{"compound": "single N2 molecule on freestanding ML h-BN with one O-substituted nanopore (central N + 3 nearest neighbors removed, 6 edge atoms replaced)", "method": "rev-vdW-DF2 on r²SCAN+rVV10 geometries", "remark": "r2SCAN+rVV10 missed its lab check on the few such cases measured; partly strain, at r2SCAN+rVV10's lattice constant", "permeation transition-state energy relative to the gas phase [eV]": 0.87, "permeation barrier from the physisorbed state [eV]": 1.01}